Relaxed structures from a DFT study of P on In's site near the interface of Al2O3 on In-terminated InP(001)

They can include metastable forms and reference structures, such as a clean host or a free molecule. Learned potentials proposed many of the starting structures, and made any amorphous part.

A periodic cell (Al58H2In55O98P49, charge +2), relaxed in HSE06:
262
Lattice="11.8136 0 0 0 11.8136 0 0.3338 0.4991 31.6408" pbc="T T T"
In 6.418 5.706 0.012
In 0.516 0.127 0.067
O 7.877 10.817 0.113
In 8.975 3.065 0.167
In 11.494 6.301 0.182
In 2.741 3.322 0.256
In 6.075 0.016 0.445
In 8.917 9.211 0.912
In 2.92 9.079 0.963
P 4.511 4.741 1.588
P 7.412 1.763 1.718
P 10.282 4.646 1.716
P 1.531 1.7 1.831
P 7.304 7.471 1.783
P 1.353 7.414 1.858
P 10.636 10.763 1.873
P 4.532 10.617 2.036
In 8.959 0.289 3.216
In 11.804 3.179 3.197
In 5.892 3.252 3.163
In 3.045 6.069 3.236
In 8.831 6.076 3.269
In 11.847 9.098 3.332
In 2.963 0.307 3.391
In 5.954 8.974 3.373
P 1.521 4.61 4.705
P 10.345 7.567 4.737
P 7.478 10.558 4.701
P 4.52 1.76 4.762
P 10.352 1.759 4.774
P 7.366 4.625 4.768
P 4.402 7.576 4.81
P 1.538 10.546 4.82
In 5.978 0.21 6.186
In 11.823 0.232 6.209
In 2.981 3.172 6.222
In 8.862 3.183 6.25
In 5.918 6.11 6.243
In 11.857 6.1 6.183
In 8.899 9.071 6.206
In 2.98 9.081 6.301
P 1.504 1.693 7.707
P 7.41 1.681 7.737
P 4.439 4.64 7.728
P 10.367 4.655 7.718
P 1.48 7.571 7.731
P 7.404 7.612 7.703
P 10.359 10.549 7.703
P 4.493 10.576 7.725
In 2.985 0.229 9.173
In 8.893 0.196 9.185
In 5.923 3.172 9.181
In 11.835 3.156 9.174
In 2.962 6.099 9.191
In 8.877 6.136 9.166
In 5.946 9.081 9.19
In 11.8 9.052 9.17
P 1.479 10.538 10.626
P 4.442 1.721 10.688
P 10.375 1.668 10.683
P 1.474 4.638 10.696
P 7.395 4.67 10.671
P 4.466 7.569 10.66
P 10.324 7.593 10.705
P 7.429 10.54 10.704
In 2.936 9.034 12.045
In 5.963 0.26 12.107
In 8.894 3.187 12.087
In 11.832 11.966 12.136
In 2.957 3.182 12.162
In 5.929 6.128 12.173
In 11.79 6.096 12.15
In 8.849 9.039 12.202
P 4.434 10.52 13.462
P 1.505 1.629 13.624
P 7.431 1.762 13.604
P 1.46 7.612 13.606
P 10.334 4.609 13.671
P 4.404 4.7 13.685
P 10.364 10.495 13.692
P 7.365 7.584 13.763
In 3.083 11.981 14.978
In 8.869 12.048 15.041
In 11.83 3.084 15.068
In 5.893 3.181 15.073
In 2.882 6.184 15.118
In 5.853 9.217 15.063
In 8.878 6.061 15.182
In 11.809 8.97 15.162
P 4.667 1.448 16.474
P 1.534 4.543 16.536
P 7.277 10.736 16.505
P 10.413 1.567 16.631
P 4.221 7.859 16.649
P 1.56 10.552 16.573
P 7.259 4.688 16.695
P 10.473 7.394 16.767
In 8.789 9.063 17.566
In 3.05 2.853 17.695
P 2.74 9.136 17.782
In 8.7 2.933 17.94
In 11.575 5.329 18.149
In 6.058 6.578 18.05
In 0.28 0.401 18.248
O 1.649 8.161 18.283
In 6.084 0.337 18.468
H 10.009 4.36 18.511
O 7.22 8.143 18.631
O 1.472 1.998 18.801
O 3.361 9.923 18.919
O 7.804 1.46 19.128
O 4.423 3.287 19.169
O 8.644 10.226 19.338
O 3.486 6.012 19.628
O 4.289 0.671 19.702
O 0.667 4.568 19.911
Al 0.841 8.277 19.85
O 5.813 10.389 19.938
Al 4.621 4.778 20.019
O 6.108 5.774 19.989
O 11.211 9.217 19.954
Al 7.199 9.312 19.981
O 11.561 11.686 20.152
Al 1.111 2.877 20.278
Al 4.13 10.844 20.32
Al 10.056 10.662 20.35
O 11.755 6.994 20.698
Al 4.371 2.188 20.754
O 2.238 8.298 20.939
Al 7.955 1.428 20.963
O 11.361 2.446 20.962
O 6.236 2.156 21.106
Al 3.128 6.795 21.108
O 2.59 2.909 21.236
O 9.511 0.454 21.305
Al 0.451 5.482 21.394
O 7.14 8.214 21.406
O 8.527 3.084 21.632
O 4.74 3.977 21.601
Al 6.202 6.686 21.553
Al 10.806 8.374 21.592
O 9.459 9.6 21.663
Al 11.339 0.799 21.828
O 3.13 10.608 21.826
Al 10.241 3.255 22.126
Al 6.664 3.656 22.127
O 2.12 5.632 22.059
O 4.543 6.915 22.122
O 7.304 11.955 22.137
O 4.271 1.055 22.311
O 10.885 4.907 22.356
O 1.222 0.9 22.525
Al 2.116 9.234 22.494
Al 3.046 4.066 22.597
O 6.893 5.415 22.569
O 9.768 7.38 22.638
O 0.299 9.066 22.619
Al 8.373 8.581 22.744
Al 5.938 1.026 22.831
Al 8.923 11.498 23.017
Al 2.809 12.059 22.985
O 10.816 11.446 23.185
O 10.961 2.279 23.409
O 6.479 2.639 23.553
O 1.571 3.734 23.735
Al 10.191 6.014 23.657
O 2.83 8.087 23.676
O 4.118 4.747 23.864
O 8.486 9.985 23.9
Al 1.034 2.027 23.952
Al 3.782 6.56 23.981
Al 11.77 10.236 23.958
O 8.807 1.118 24.134
O 7.551 7.701 24.063
O 1.811 10.353 24.106
Al 7.168 6.009 24.274
O 8.88 5.188 24.445
O 2.766 1.222 24.509
O 6.135 0.411 24.585
O 11.678 6.357 24.563
Al 7.303 1.722 24.798
Al 1.142 5.107 24.867
O 5.277 6.842 24.861
Al 10.249 1.65 25.112
Al 2.389 8.967 25.157
Al 8.134 8.958 25.335
O 12.037 1.42 25.393
Al 4.992 4.546 25.392
O 6.732 4.743 25.421
O 2.574 5.973 25.35
O 10.99 9.58 25.381
O 6.338 9.573 25.612
O 9.432 7.598 25.748
Al 8.477 4.131 25.912
Al 11.341 7.78 25.863
O 10.188 3.338 25.958
Al 3.653 1.396 26.058
O 4.566 2.961 26.12
Al 5.389 8.164 26.068
Al 6.052 11.248 26.077
O 7.805 2.495 26.231
O 1.234 8.336 26.299
O 3.705 8.77 26.277
O 1.019 4.292 26.439
O 9.701 0.476 26.485
O 4.538 11.827 26.734
O 8.587 9.733 26.908
Al 10.256 10.534 26.885
Al 0.716 0.992 26.997
O 4.466 5.325 26.994
Al 2.595 5.098 27.145
Al 11.388 3.615 27.244
O 11.093 6.557 27.191
Al 9.324 6.657 27.241
O 6.577 7.446 27.227
O 12.037 11.188 27.227
O 2.358 1.449 27.297
O 8.642 5.06 27.439
O 6.905 12.104 27.414
Al 8.401 1.296 27.6
Al 2.585 8.12 27.686
Al 4.784 3.651 27.888
O 11.505 2.014 28.033
O 1.916 6.463 28.074
Al 5.552 6.329 28.244
Al 7.674 8.869 28.27
O 3.045 3.806 28.358
O 4.167 7.585 28.443
O 10.817 9.432 28.41
Al 5.369 12.195 28.548
O 4.857 2.09 28.627
O 6.146 4.63 28.609
Al 12.086 6.161 28.561
O 6.11 9.674 28.637
O 8.554 2.695 28.74
O 8.849 7.483 28.666
O 11.682 4.454 28.813
O 1.997 9.547 28.8
Al 0.402 10.389 28.765
Al 3.038 1.935 28.937
Al 7.868 4.265 28.912
O 9.196 12.146 29.043
O 3.675 11.957 29.327
Al 10.643 1.25 29.419
Al 5.159 8.551 29.545
Al 10.023 8.412 29.682
O 11.489 7.13 29.82
O 8.497 9.559 29.76
O 6.059 7.066 29.928
Al 3.014 10.506 29.94
O 11.781 11.734 29.888
Al 8.032 11.216 29.996
O 6.435 12.041 30.029
O 1.713 2.161 30.136
Al 0.554 3.51 30.185
O 8.084 4.825 30.629
O 10.882 2.517 30.718
O 4.141 9.356 30.682
H 4.242 3.058 30.854
O 1.266 4.744 31.217
O 10.359 8.431 31.44
O 2.096 10.826 31.396

A periodic cell (Al58H2In55O98P49, charge +1, net moment 1 μB), relaxed in HSE06:
262
Lattice="11.8136 0 0 0 11.8136 0 0.3338 0.4991 31.6408" pbc="T T T"
In 0.397 0.118 0.014
In 6.38 5.609 0.028
O 7.567 10.603 0.018
In 11.601 6.206 0.2
In 8.99 3.072 0.267
In 2.697 3.245 0.266
In 5.997 0.062 0.366
In 8.837 9.126 0.678
In 2.882 9.106 0.889
P 4.47 4.673 1.58
P 7.383 1.726 1.704
P 7.277 7.414 1.724
P 10.519 10.7 1.749
P 1.46 1.643 1.809
P 10.306 4.64 1.76
P 1.387 7.415 1.843
P 4.49 10.631 1.981
In 8.934 0.238 3.181
In 11.796 3.144 3.22
In 5.873 3.216 3.165
In 3.059 6.068 3.228
In 8.812 6.079 3.25
In 11.788 9.099 3.243
In 5.935 8.97 3.285
In 2.921 0.281 3.367
P 4.484 1.735 4.738
P 10.32 1.719 4.749
P 1.522 4.607 4.682
P 7.351 4.617 4.74
P 10.328 7.574 4.698
P 7.446 10.535 4.661
P 4.413 7.585 4.776
P 1.481 10.524 4.77
In 11.852 6.111 6.145
In 5.963 0.201 6.158
In 11.809 0.221 6.197
In 2.977 3.174 6.21
In 8.851 3.177 6.224
In 5.92 6.117 6.222
In 8.887 9.075 6.179
In 2.956 9.081 6.253
P 1.494 1.695 7.679
P 7.394 1.681 7.702
P 4.439 4.649 7.701
P 10.364 4.665 7.669
P 1.468 7.582 7.697
P 7.404 7.62 7.678
P 4.47 10.576 7.682
P 10.342 10.551 7.683
In 11.836 3.182 9.143
In 8.899 6.156 9.14
In 2.986 0.24 9.153
In 8.89 0.219 9.166
In 5.928 3.186 9.163
In 2.962 6.119 9.161
In 5.939 9.101 9.159
In 11.797 9.066 9.158
P 10.376 1.705 10.644
P 7.428 4.682 10.627
P 4.465 7.591 10.619
P 1.479 10.56 10.602
P 4.439 1.738 10.66
P 1.473 4.665 10.661
P 10.328 7.616 10.694
P 7.421 10.564 10.666
In 2.935 9.047 12.025
In 11.844 0.209 12.108
In 5.975 0.291 12.091
In 2.961 3.218 12.138
In 8.919 3.222 12.09
In 11.81 6.124 12.147
In 5.978 6.168 12.112
In 8.854 9.09 12.19
P 4.435 10.546 13.422
P 1.489 1.702 13.61
P 7.445 1.793 13.582
P 4.476 4.725 13.594
P 1.464 7.651 13.601
P 10.365 10.582 13.644
P 10.347 4.66 13.673
P 7.369 7.623 13.722
In 3.082 12.028 14.919
In 2.985 6.215 15.022
In 5.861 9.253 15.036
In 8.884 0.295 15.062
In 11.784 3.122 15.12
In 5.936 3.241 15.064
In 11.74 9.017 15.135
In 8.937 6.174 15.201
P 4.777 1.385 16.396
P 1.817 4.398 16.385
P 1.551 10.647 16.509
P 7.298 10.745 16.491
P 4.221 7.912 16.638
P 10.363 1.656 16.688
P 7.334 4.7 16.66
P 10.536 7.464 16.753
In 8.827 9.075 17.531
In 3.142 2.646 17.69
P 2.75 9.272 17.732
In 6.149 6.575 17.952
In 0.233 0.439 18.239
In 8.776 3.064 18.187
O 1.629 8.356 18.264
In 6.139 0.309 18.447
In 1.149 5.68 18.381
O 7.245 8.144 18.612
O 1.521 1.953 18.853
O 3.412 10.032 18.858
O 7.78 1.437 19.16
O 4.397 3.298 19.183
H 9.583 4.105 19.297
O 8.632 10.211 19.351
O 4.319 0.704 19.685
O 3.252 5.94 19.658
Al 0.75 8.196 19.819
O 5.945 5.881 19.94
Al 4.539 4.798 20.006
O 11.132 9.15 19.998
Al 7.194 9.297 19.966
O 5.818 10.387 19.952
O 0.725 4.483 20.052
O 11.541 11.639 20.147
Al 4.141 10.881 20.306
Al 1.141 2.801 20.351
Al 10.028 10.628 20.363
Al 4.375 2.193 20.766
O 11.76 6.999 20.9
O 2.192 8.314 20.897
Al 7.941 1.401 20.974
O 11.358 2.396 20.984
O 6.217 2.15 21.144
Al 3.06 6.819 21.157
O 9.497 0.435 21.319
O 2.627 2.881 21.308
O 7.133 8.213 21.416
Al 0.444 5.449 21.473
Al 6.165 6.704 21.532
O 4.747 4.021 21.595
O 8.495 3.047 21.694
Al 10.782 8.371 21.658
O 9.433 9.632 21.747
Al 11.312 0.761 21.815
O 3.104 10.625 21.789
Al 10.221 3.226 22.118
Al 6.663 3.647 22.136
O 2.119 5.65 22.148
O 4.514 6.959 22.117
O 7.289 11.94 22.155
O 4.266 1.021 22.312
O 10.863 4.87 22.387
Al 2.074 9.268 22.431
O 1.193 0.898 22.519
O 6.907 5.427 22.531
Al 3.07 4.087 22.637
O 0.274 9.114 22.647
O 9.724 7.389 22.709
Al 5.929 1.034 22.823
Al 8.326 8.588 22.794
Al 8.89 11.465 23.038
Al 2.783 12.062 22.985
O 10.778 11.476 23.232
O 10.945 2.291 23.432
O 6.456 2.652 23.579
O 2.775 8.127 23.646
Al 10.223 5.997 23.653
O 1.572 3.746 23.767
Al 1.007 2.039 23.944
O 4.144 4.838 23.858
Al 3.752 6.632 23.996
O 8.409 9.971 23.978
Al 11.754 10.277 23.97
O 7.475 7.682 24.103
O 1.798 10.443 24.064
O 8.777 1.11 24.155
Al 7.31 5.957 24.216
O 8.926 5.138 24.432
O 2.749 1.289 24.484
O 6.112 0.409 24.569
O 11.696 6.358 24.559
Al 7.278 1.723 24.81
Al 1.148 5.106 24.896
Al 10.248 1.632 25.092
O 5.114 6.885 25.073
Al 2.347 9.062 25.093
O 12.03 1.417 25.396
Al 4.988 4.784 25.424
O 6.757 4.819 25.431
O 2.588 5.955 25.402
Al 8.052 8.917 25.415
O 10.982 9.583 25.379
O 9.428 7.556 25.766
Al 11.341 7.79 25.845
O 6.279 9.564 25.785
Al 8.487 4.102 25.917
Al 3.607 1.538 26.031
O 10.179 3.315 25.952
Al 5.962 11.272 26.046
O 4.507 3.13 26.112
O 1.23 8.354 26.234
O 3.629 9.01 26.22
O 7.762 2.489 26.269
Al 5.268 8.195 26.327
O 9.689 0.447 26.478
O 1.002 4.34 26.487
O 4.491 11.96 26.71
Al 10.278 10.513 26.889
Al 0.681 1.038 27.02
O 8.637 9.676 26.969
O 4.523 5.424 27.121
Al 2.622 5.165 27.157
O 11.162 6.567 27.183
O 12.034 11.218 27.219
O 2.317 1.561 27.282
Al 11.356 3.639 27.258
Al 9.393 6.607 27.255
O 6.764 7.475 27.316
O 6.837 12.089 27.384
O 8.732 4.997 27.455
Al 8.377 1.198 27.575
Al 2.575 8.264 27.599
Al 4.791 3.732 27.88
O 11.454 2.042 28.049
O 2.029 6.576 28.084
O 4.412 7.873 28.132
Al 5.731 6.305 28.247
O 3.045 3.894 28.383
Al 7.901 8.751 28.36
O 10.906 9.376 28.386
Al 5.307 0.523 28.496
Al 0.373 6.183 28.537
O 4.817 2.19 28.617
O 6.279 4.579 28.561
O 8.77 2.607 28.739
O 9.011 7.366 28.748
O 1.994 9.621 28.746
O 11.682 4.496 28.823
Al 0.38 10.458 28.776
Al 2.996 2.03 28.922
Al 7.984 4.171 28.922
O 6.497 9.682 29.009
O 9.037 12.022 29.019
O 3.637 12.026 29.275
Al 10.393 1.333 29.376
Al 5.259 8.582 29.55
Al 10.222 8.333 29.725
O 11.685 7.152 29.828
O 11.643 11.801 29.848
O 8.765 9.47 29.871
Al 3.009 10.561 29.88
Al 7.782 10.99 29.874
O 5.916 6.975 29.952
O 6.341 12.142 29.955
O 1.682 2.198 30.127
Al 0.493 3.508 30.186
O 8.094 4.747 30.635
O 4.125 9.373 30.58
O 10.823 2.533 30.733
H 4.219 2.991 30.872
O 1.239 4.728 31.23
O 2.045 10.844 31.312
O 10.472 8.287 31.506

A periodic cell (Al58H2In55O98P49), relaxed in HSE06:
262
Lattice="11.8136 0 0 0 11.8136 0 0.3338 0.4991 31.6408" pbc="T T T"
In 0.404 0.122 0.012
In 6.389 5.607 0.029
O 7.563 10.6 0.017
In 11.61 6.204 0.198
In 9.001 3.071 0.267
In 2.706 3.24 0.269
In 5.998 0.067 0.359
In 8.841 9.125 0.668
In 2.889 9.111 0.89
P 4.47 4.683 1.58
P 7.381 1.733 1.699
P 7.277 7.421 1.721
P 10.515 10.707 1.742
P 1.456 1.65 1.812
P 10.306 4.648 1.761
P 1.387 7.425 1.842
P 4.489 10.643 1.981
In 8.929 0.245 3.18
In 5.869 3.224 3.165
In 11.793 3.152 3.225
In 3.054 6.076 3.231
In 11.781 9.11 3.242
In 8.807 6.088 3.252
In 5.933 8.979 3.286
In 2.915 0.287 3.372
P 10.308 1.732 4.748
P 4.472 1.75 4.738
P 1.511 4.622 4.684
P 7.339 4.63 4.74
P 10.317 7.59 4.696
P 7.436 10.549 4.66
P 4.403 7.599 4.774
P 1.468 10.536 4.771
In 5.949 0.214 6.163
In 11.795 0.236 6.203
In 2.965 3.189 6.217
In 8.838 3.191 6.228
In 5.904 6.13 6.228
In 11.836 6.127 6.151
In 8.873 9.089 6.185
In 2.941 9.092 6.259
P 1.474 1.716 7.678
P 7.373 1.701 7.701
P 4.419 4.669 7.706
P 10.341 4.689 7.667
P 1.449 7.598 7.699
P 7.382 7.639 7.677
P 4.449 10.595 7.679
P 10.321 10.571 7.684
In 11.814 3.209 9.148
In 8.867 0.241 9.175
In 2.963 0.259 9.16
In 5.908 3.205 9.175
In 2.937 6.134 9.179
In 8.87 6.175 9.152
In 5.912 9.118 9.165
In 11.775 9.085 9.165
P 10.342 1.743 10.635
P 7.393 4.708 10.636
P 4.434 7.618 10.622
P 1.449 10.587 10.599
P 4.413 1.759 10.66
P 1.444 4.682 10.671
P 10.298 7.641 10.692
P 7.387 10.589 10.661
In 2.898 9.073 12.039
In 5.942 0.311 12.106
In 11.812 0.251 12.103
In 8.892 3.254 12.108
In 5.924 6.182 12.136
In 2.934 3.229 12.159
In 11.773 6.149 12.164
In 8.818 9.118 12.193
P 4.393 10.578 13.431
P 1.47 1.698 13.617
P 7.405 1.823 13.582
P 4.406 4.757 13.613
P 1.432 7.677 13.597
P 10.315 10.643 13.616
P 10.33 4.671 13.684
P 7.335 7.646 13.713
In 5.803 9.256 15.034
In 3.056 12.044 14.975
In 8.856 0.346 15.081
In 11.871 3.201 15.145
In 5.872 3.257 15.061
In 2.861 6.19 15.093
In 11.703 9.083 15.091
In 8.895 6.187 15.198
P 4.652 1.503 16.455
P 1.524 10.601 16.533
P 7.196 10.813 16.459
P 1.575 4.651 16.591
P 7.276 4.73 16.634
P 4.194 7.894 16.62
P 10.356 1.71 16.685
P 10.453 7.583 16.7
In 8.723 9.146 17.479
In 3.033 2.923 17.668
P 2.7 9.172 17.739
In 6.065 6.566 18.001
In 8.646 3.043 18.148
In 0.241 0.459 18.217
In 11.225 5.066 18.174
O 1.623 8.192 18.25
In 6.041 0.334 18.435
O 7.188 8.154 18.583
O 1.52 1.964 18.831
O 3.323 9.959 18.877
O 7.731 1.335 19.148
O 4.416 3.274 19.189
O 8.629 10.178 19.355
H 9.038 3.893 19.59
O 3.533 6.023 19.647
O 4.291 0.656 19.714
Al 0.813 8.209 19.813
O 0.745 4.506 19.949
Al 4.653 4.77 20.013
O 6.129 5.78 19.981
O 11.193 9.167 19.984
Al 7.174 9.28 19.956
O 5.774 10.329 19.952
O 11.549 11.642 20.124
Al 1.153 2.845 20.308
Al 10.043 10.612 20.34
Al 4.108 10.823 20.292
Al 4.364 2.171 20.756
O 11.777 6.979 20.777
O 2.231 8.285 20.908
Al 7.943 1.372 20.953
O 11.381 2.396 20.979
O 6.226 2.125 21.148
Al 3.162 6.807 21.115
O 9.51 0.417 21.305
O 2.629 2.885 21.296
Al 0.508 5.445 21.37
O 7.176 8.195 21.409
Al 6.227 6.673 21.54
O 4.779 3.995 21.613
Al 10.815 8.349 21.612
O 8.511 3.004 21.746
O 9.478 9.607 21.73
Al 11.341 0.743 21.77
O 3.1 10.61 21.799
Al 10.249 3.221 22.114
Al 6.691 3.624 22.138
O 2.168 5.646 22.081
O 4.581 6.969 22.152
O 7.305 11.924 22.163
O 4.269 1.023 22.326
O 10.924 4.872 22.333
Al 2.096 9.239 22.435
O 1.203 0.892 22.52
Al 3.101 4.092 22.611
O 6.95 5.401 22.556
O 0.295 9.071 22.638
O 9.767 7.363 22.68
Al 5.94 1.028 22.812
Al 8.371 8.574 22.776
Al 8.915 11.465 23.024
Al 2.791 12.056 22.981
O 10.805 11.471 23.209
O 10.967 2.321 23.451
O 6.466 2.641 23.586
Al 10.28 5.969 23.611
O 2.803 8.119 23.658
O 1.61 3.75 23.763
Al 1.02 2.046 23.931
O 4.166 4.846 23.855
Al 11.765 10.256 23.944
Al 3.809 6.642 23.971
O 8.446 9.96 23.962
O 7.516 7.672 24.094
O 1.799 10.423 24.066
O 8.806 1.094 24.162
Al 7.373 5.946 24.213
O 8.985 5.13 24.43
O 2.759 1.276 24.489
O 6.134 0.399 24.569
O 11.725 6.351 24.556
Al 7.303 1.712 24.8
Al 1.186 5.104 24.889
Al 10.273 1.636 25.088
O 5.139 6.886 25.089
Al 2.361 9.054 25.096
O 12.053 1.423 25.396
Al 5.018 4.799 25.418
O 6.795 4.826 25.435
O 2.62 5.955 25.41
Al 8.079 8.916 25.402
O 11.002 9.575 25.37
O 9.445 7.56 25.776
Al 11.359 7.778 25.835
O 6.302 9.561 25.783
Al 8.517 4.096 25.916
Al 3.626 1.542 26.021
O 10.199 3.309 25.968
Al 5.982 11.27 26.043
O 4.529 3.137 26.111
O 1.246 8.347 26.241
O 3.644 9.017 26.226
O 7.785 2.482 26.263
Al 5.285 8.198 26.331
O 9.716 0.446 26.487
O 1.026 4.341 26.485
O 4.514 11.966 26.712
Al 10.302 10.509 26.877
Al 0.704 1.036 27.014
O 8.656 9.68 26.963
Al 2.647 5.17 27.15
O 4.55 5.426 27.126
O 11.181 6.563 27.182
O 12.059 11.215 27.216
O 2.339 1.564 27.28
Al 11.387 3.636 27.256
Al 9.414 6.605 27.257
O 6.781 7.48 27.329
O 6.857 12.084 27.386
O 8.751 4.997 27.457
Al 8.396 1.195 27.569
Al 2.592 8.263 27.6
Al 4.812 3.733 27.874
O 11.483 2.041 28.054
O 2.05 6.574 28.092
O 4.426 7.877 28.137
Al 5.75 6.304 28.251
O 3.066 3.898 28.383
Al 7.918 8.753 28.353
O 10.923 9.379 28.386
Al 5.321 0.527 28.488
Al 0.393 6.182 28.535
O 4.836 2.194 28.62
O 6.299 4.578 28.567
O 8.793 2.607 28.738
O 9.029 7.369 28.749
O 11.702 4.496 28.822
O 2.009 9.621 28.751
Al 0.396 10.46 28.774
Al 3.014 2.036 28.917
Al 8.004 4.171 28.92
O 6.514 9.682 29.012
O 9.048 12.026 29.027
O 3.651 12.03 29.273
Al 10.406 1.338 29.37
Al 5.274 8.584 29.552
Al 10.238 8.335 29.722
O 11.699 7.149 29.827
O 11.656 11.803 29.846
O 8.781 9.473 29.872
Al 3.024 10.565 29.88
Al 7.791 10.992 29.871
O 5.926 6.975 29.957
O 6.349 12.144 29.951
O 1.704 2.204 30.13
Al 0.509 3.508 30.184
O 8.11 4.749 30.635
O 4.142 9.379 30.583
O 10.839 2.533 30.734
H 4.241 2.977 30.895
O 1.249 4.727 31.233
O 2.058 10.851 31.31
O 10.484 8.288 31.505
